A missing Si atom in zircon (ZrSiO4) (charge 0, spin 1, about C1 symmetry, nucleus: O with 1 O at 1.20 Å and 2 Zr at 2.46 to 2.68 Å, 1.2 Å from the atom with the most spin) was studied in DD-PBE0 on HSE06 geometries (remark: a lower, rearranged state exists; the state is in doubt), where its a_iso(¹⁷O) equals -34.3 MHz, its anisotropic ¹⁷O hyperfine coupling constant b (A∥ = a + 2b) equals 38.1 MHz, its ¹⁷O NQCC equals -10.1 MHz and its net unpaired spin inside the atomic Voronoi polyhedron equals 0.819 electrons.

Within PBEsol on HSE06 geometries, Ta on Hf's site next to a vacancy of O in HfZrO4 in Pc (polar orthorhombic phase, Hf and Zr in alternate (001) planes, charge 0, spin 1/2, on the O site with 2 Hf and 2 Zr at a mean 2.19 Å, about C1 symmetry, nucleus: O with 2 Zr at 2.02 to 2.18 Å and 1 Hf at 2.08 Å, 3.5 Å from the atom with the most spin) is found to have an a_iso(¹⁷O) of -11.3 MHz, an anisotropic ¹⁷O hyperfine coupling constant b (A∥ = a + 2b) of -2.54 MHz, a ¹⁷O NQCC of 1.43 MHz and a net unpaired spin inside the atomic Voronoi polyhedron of 0.036 electrons.

Mg at the Ga position next to Al at the Ga position in monoclinic gallium sesquioxide (charge 0, spin 1/2, on the Ga site with 6 O at a mean 2.00 Å and the Ga site with 6 O at a mean 2.00 Å, about C1 symmetry, nucleus: O with 2 Ga at 1.81 to 1.82 Å and 1 Mg at 1.97 Å, 2.88 Å from the atom with the most spin) was studied in HSE, where its a_iso(¹⁷O) equals -4.42 MHz, its anisotropic ¹⁷O hyperfine coupling constant b (A∥ = a + 2b) equals -4.84 MHz, its ¹⁷O NQCC equals 5.48 MHz, its η equals 0.61, its net unpaired spin inside the atomic Voronoi polyhedron equals 0.026 electrons and its integrated s spin density inside the atomic PAW sphere equals 0.001 electrons.

Sc at the Hf position next to S at the O position in m-hafnium(IV) oxide (charge 0, spin 1/2, on the O site with 3 Hf at a mean 2.08 Å, about C1 symmetry, nucleus: O with 4 Hf at 2.15 to 2.26 Å, 2.84 Å from the atom with the most spin) was studied in HSE (remark: this charge is never the stable one), where its a_iso(¹⁷O) equals -16.5 MHz, its anisotropic ¹⁷O hyperfine coupling constant b (A∥ = a + 2b) equals -6.90 MHz, its ¹⁷O NQCC equals -0.58 MHz, its η equals 0.34, its net unpaired spin inside the atomic Voronoi polyhedron equals 0.046 electrons and its integrated s spin density inside the atomic PAW sphere equals 0.002 electrons.

Within r²SCAN on HSE06 geometries, the H interstitial next to Si at the Al position in theta-aluminum(III) oxide (charge +1, spin 1/2, on the Al site with 4 O at a mean 1.77 Å, about C1 symmetry, nucleus: O with 1 Si at 1.66 Å and 2 Al at 1.91 to 1.96 Å, 2.16 Å from the atom with the most spin) (remark: this charge is never the stable one; in a test radical the isotropic part was over 25% off the all-electron value) is found to have an a_iso(¹⁷O) of -56.8 MHz and an anisotropic ¹⁷O hyperfine coupling constant b (A∥ = a + 2b) of -10.4 MHz.

Si on the Hf site next to B at the Si position in zircon-type hafnium(IV) silicate (charge 0, spin 1/2, about C1 symmetry, nucleus: O with 1 Si at 1.59 Å and 1 Hf at 2.00 Å, 2.12 Å from the atom with the most spin) was studied in HSE (remark: a lower, rearranged state exists), where its a_iso(¹⁷O) equals -80.5 MHz, its anisotropic ¹⁷O hyperfine coupling constant b (A∥ = a + 2b) equals -41.2 MHz, its ¹⁷O NQCC equals 3.76 MHz, its η equals 0.72, its net unpaired spin inside the atomic Voronoi polyhedron equals 0.239 electrons and its integrated s spin density inside the atomic PAW sphere equals 0.011 electrons.

Within PBEsol on HSE06 geometries, Sc at the Y position in cubic yttrium sesquioxide (charge +1, spin 1/2, on the Y site with 6 O at a mean 2.28 Å, about C1 symmetry, nucleus: O with 4 Y at 2.23 to 2.34 Å, 3.06 Å from the atom with the most spin) is found to have an a_iso(¹⁷O) of -1.27 MHz, an anisotropic ¹⁷O hyperfine coupling constant b (A∥ = a + 2b) of -5.34 MHz, a ¹⁷O NQCC of 0.75 MHz and a net unpaired spin inside the atomic Voronoi polyhedron of 0.034 electrons.

Within DD-PBE0 on HSE06 geometries, Ta at the Zr position next to Sr at the Zr position in monoclinic zirconium(IV) oxide (charge -2, spin 1/2, about C1 symmetry, nucleus: O with 1 Ta at 2.04 Å and 2 Zr at 2.09 to 2.15 Å, 2.04 Å from the atom with the most spin) is found to have an a_iso(¹⁷O) of 3.66 MHz, an anisotropic ¹⁷O hyperfine coupling constant b (A∥ = a + 2b) of -2.81 MHz, a ¹⁷O NQCC of -1.73 MHz and a net unpaired spin inside the atomic Voronoi polyhedron of 0.034 electrons.

Within r²SCAN on HSE06 geometries, Sc on Mg's site next to Ti on Mg's site in MgO in Fm-3m (charge +1, spin 1, about C2v symmetry, nucleus: O with 1 Sc at 2.13 Å and 5 Mg at 2.13 Å, 4.65 Å from the atom with the most spin, mean of 2 alike) (remark: in a test radical the isotropic part was over 25% off the all-electron value) is found to have an a_iso(¹⁷O) of -0.36 MHz and an anisotropic ¹⁷O hyperfine coupling constant b (A∥ = a + 2b) of -0.39 MHz.

Within HSE, Cr at the Sn position in rutile tin(IV) oxide (charge 0, spin 1, about D2h symmetry, nucleus: O with 3 Sn at 2.05 to 2.06 Å, 3.63 Å from the atom with the most spin, mean of 4 alike) is found to have an a_iso(¹⁷O) of -0.24 MHz, an anisotropic ¹⁷O hyperfine coupling constant b (A∥ = a + 2b) of -0.17 MHz, a ¹⁷O NQCC of 6.74 MHz, a η of 0.13 and a net unpaired spin inside the atomic Voronoi polyhedron of 0.000 electrons.

Mg on B's site next to O on N's site in h-BN in P63/mmc (at the measured lattice, charge -1, spin 1/2, about Cs symmetry, nucleus: O with 2 B at 1.40 to 1.41 Å and 1 Mg at 2.01 Å, part of the defect, 3.48 Å from the atom with the most spin) was studied in DD-PBE0 on HSE06 geometries, where its a_iso(¹⁷O) equals -29.0 MHz, its anisotropic ¹⁷O hyperfine coupling constant b (A∥ = a + 2b) equals -4.39 MHz, its ¹⁷O NQCC equals -5.95 MHz and its net unpaired spin inside the atomic Voronoi polyhedron equals 0.036 electrons.

Ir at the Si position in α-quartz silicon(IV) oxide (charge -1, spin 1, about C2 symmetry, nucleus: O with 2 Si at 1.60 to 1.62 Å, 4.34 Å from the atom with the most spin, mean of 2 alike) was studied in r²SCAN on HSE06 geometries (remark: in a test radical the isotropic part was over 25% off the all-electron value), where its a_iso(¹⁷O) equals -1.62 MHz and its anisotropic ¹⁷O hyperfine coupling constant b (A∥ = a + 2b) equals -0.46 MHz.

Within DD-PBE0 on HSE06 geometries, Li on Zn's site next to a vacancy of O in wurtzite ZnO in P63mc (charge 0, spin 1/2, about Cs symmetry, nucleus: O with 4 Zn at 1.95 to 1.99 Å, 1.95 Å from the atom with the most spin, mean of 2 alike) (remark: this charge is never the stable one) is found to have an a_iso(¹⁷O) of -20.2 MHz, an anisotropic ¹⁷O hyperfine coupling constant b (A∥ = a + 2b) of -3.78 MHz, a ¹⁷O NQCC of -0.88 MHz and a net unpaired spin inside the atomic Voronoi polyhedron of 0.024 electrons.

Within PBEsol on HSE06 geometries, Ga on In's site next to N on O's site in bixbyite In2O3 in Ia-3 (charge +2, spin 1/2, on the In site with 6 O at a mean 2.19 Å, about C1 symmetry, nucleus: O with 1 Ga at 2.05 Å and 3 In at 2.16 to 2.20 Å, 2.92 Å from the atom with the most spin) is found to have an a_iso(¹⁷O) of -7.58 MHz, an anisotropic ¹⁷O hyperfine coupling constant b (A∥ = a + 2b) of -4.20 MHz, a ¹⁷O NQCC of -1.48 MHz and a net unpaired spin inside the atomic Voronoi polyhedron of 0.026 electrons.